Calculated properties

crystal & symmetry & theory & V/N [Å^3/atom] \\
\hline
CsMgN$_{3}$O$_{6}$ & R3, rhombohedral & MACE-MPA-0 (machine-learned potential) & 15.3 \\